Simulation summary

Task: estimate the rev-vdW-DF2//r2SCAN+rVV10 result for the etch step *Al + *OH + HF(g) + HF(g) → *Al-F + HF(g) + H2O(g) (HF turning OH into H2O, with a second HF as the proton's relay) on α-Al2O3(0001) hydroxylated to a bridging OH coverage of 15.3 nm⁻² (periodic surface cell, 1.37 nm² in area) (remark: not checked against measurements; a barrierless path may exist; a higher saddle may lie on the way; a lower path may exist; a surface atom is also pulled from its site; the saddle covers only a later part of the step; the saddle covers only part of the step).
Answer: reverse barrier (from the adsorbed products) 0.65 eV

Task: estimate the B3LYP-D4/C-PCM result for the third transition state in the aqueous cleavage of the Si-N bond of Si(NH2)(OH)2-NH2 (a cluster model of silicon nitride) by HO2⁻ (keeping its O-O bond) (3 further explicit waters, etchant at 1 mol/L, associative path; at this point: Si-N breaks).
Answer: Si-N distance (bond to the leaving group) 2.597 Å and magnitude of the imaginary frequency 82 cm-1